Calculated properties

Crystal  Symmetry  Case  Theory  Remark  Result  experiment
Pt (110)  -  d_slab = 9.7 Å  EAM (force field)  -  E_surf 1.75 J/m2  Pt (Fm-3m): mean surface energy = 2.28 J/m² (at the melting point)
CsCl-type RuSi (110)  -  d_slab = 8.3 Å  GGA-PBE  -  E_surf 1.65 J/m2  -
cobalt nickel boride (CoNiB2)  Amm2  -  WC  doubtful: it includes the strain energy of another functional's geometry  E_f -0.35 eV/atom  -
InP  -  (110) film, about 8 Å thick, with Y for the outermost In  HSE  -  ionisation energy 4.71 eV  -
RuCuAl2  P4/mmm  Cd substituting for Al, 1 in 16  r²SCAN  -  substitution energy 1.91 eV  -
Zn6S4TeSe  R3  Ag substituting for Zn (next to 3 S and 1 Te), 1 in 12  SevenNet-0 (machine-learned potential)  -  substitution energy 1.22 eV  -
zinc-blende AlP  -  Hg-on-Al substitution (Hg_Al), on 1 of 16 sublattice sites  PET-OMAD-S (machine-learned potential)  -  substitution energy 2.01 eV  -
ordered Hf0.5Ti0.5O2 (001)  P2/c  d_slab = 5.1 Å  GGA-PBEsol  -  ionisation energy 6.10 eV  -
Ge2SeSnTe2 (11-20)  P3m1  d_slab = 4.2 Å  GGA-PBE  -  ionisation energy 4.48 eV  -
Ta-Cu-Al compound TaCuAl  Amm2  neutral Ta vacancy (V_Ta) (next to 5 Al, 7 Cu and 4 Ta), 36-atom supercell, elemental reference states  MACE-MPA-0 (machine-learned potential)  -  formation energy E_f 2.84 eV  -
ordered W0.25Mo0.75S1.5Se0.5  P3m1  neutral Se vacancy (V_Se) (next to 3 W), 36-atom host supercell  PBE+D3(BJ)  -  average nearest-neighbor outward relaxation at the defect site -0.060 Å; maximum displacement of a host atom from its unrelaxed position 0.070 Å  -
Fe-Co-Ni compound FeCo2Ni3  P4mm  (110) facet, d_slab = 6.9 Å  AM05  -  mean density of states in a window of roughly ±0.2 eV centred on EF 1.270 states/eV per atom; spin polarization around the Fermi energy -71.81 %; maximum local spin moment 2.999 μB  -
hcp Zn  P63/mmc  (0001) surface, 10.2 Å film  PBE+D4  doubtful: it includes the strain energy of another functional's geometry  E_surf 0.59 J/m2  surface energy = 0.575 J/m² (hcp, single crystal, (0001) face, cleavage)
WMo3S8  Cm  sheet, 1 layer  GGA-PBE  -  ionisation energy 5.88 eV  -
CdI2-type GeI2  P-3m1  sheet, 4 layers  rSCAN  -  EA 3.76 eV  -
platinum sulfide (PtS2)  P-3m1  free-standing 2D crystal, 3-layer stack  PBE+D3(BJ)  -  cleavage energy Ecl 0.61 J/m2  -
CdSnI3Br  Cm  sheet, 2 layers  PBE0@PBE  doubtful  EA 3.46 eV  -
Li4NH  C2/c  -  HSE06+D3(BJ)  -  calculated maximum gap around the Fermi energy 3.037 eV; calculated energy separation between the highest filled and lowest empty states 3.037 eV  -
GeNa2O3  Cm  Ga-on-Ge substitution (Ga_Ge), on 1 of 6 sublattice sites  GGA-PBE  -  net spin magnetisation per cell 1 μB; maximum local spin moment 0.373 μB  -
ordered Cs0.5Rb0.5YCdN2  P222  -  MACE-MPA-0 (machine-learned potential)  -  highest zone-center phonon frequency of the computed cell 525.9 cm-1  -
ordered Sn0.25Si0.75 (11-20)  R3m  film thickness: 6.1 Å, termination: H  GGA-PBE  -  slab thickness between the outermost non-H nuclei 4.256 Å; minimum interatomic distance excluding H atoms 2.358 Å  -
ordered Hf0.5Zr0.5O2 (110)  I4_1/a  d_slab = 7.2 Å  MACE-MPA-0 (machine-learned potential)  -  E_surf 0.89 J/m2  -
niobium molybdenum silicide (Nb2MoSi6)  C222  neutral Mo vacancy (V_Mo), 36-atom supercell, elemental reference states  rSCAN  doubtful: it includes the strain energy of another functional's geometry  formation energy E_f 3.66 eV  -
barium titanium nickel antimonide (BaTiNi2Sb2)  R3m  (11-20) facet, d_slab = 4.3 Å  GGA-PBE  -  EA 3.06 eV  -
Nb-Cd-In compound Nb6CdIn  Pm-3  -  MACE-MPA-0 (machine-learned potential)  doubtful: the cell and its end members may not have kept one structure  mixing energy relative to Nb3In and Nb3Cd in the Pm-3n structure -1.736 meV/atom  -
magnesium vanadium nitride (Mg3VN3)  Cmcm  C-on-N substitution (C_N) (5-fold site), on 1 of 12 sublattice sites  GGA-PBE  -  calculated maximum gap around the Fermi energy 0.669 eV; calculated energy separation between the highest filled and lowest empty states 0.000 eV  -
rhombohedral In2O3  -  Ge-on-In substitution (Ge_In), x_Ge = 25%  r²SCAN  -  unit cell dimension a 5.445 Å; lattice parameter c 14.41 Å; ⟨d⟩ from the doped site to its 6 NNs 1.971 Å; per-atom volume change ΔV/V0 -3.877 %  -
CdAl  R-3m  -  GGA-PBE  -  mean density of states in a window of roughly ±0.2 eV centred on EF 0.353 states/eV per atom  -
Mn-Cu-Zn compound MnCuZn2  P4/mmm  (110) facet, d_slab = 3.8 Å  SevenNet-l3i5 (machine-learned potential)  -  E_surf 1.27 J/m2  -
hafnium zirconium nitride (HfZrN)  Cmmm  -  r²SCAN  -  E_f -1.37 eV/atom  -
C8Si5Zr3  P-4  Sb-on-Si substitution (Sb_Si) (site 4 of 4), on 1 of 10 sublattice sites  PET-OMat-S+D3(BJ) (machine-learned potential)  -  substitution energy 1.87 eV  -
Ni-Ag compound NiAg  P4/mmm  -  PW91  -  maximum local spin moment 0.325 μB  -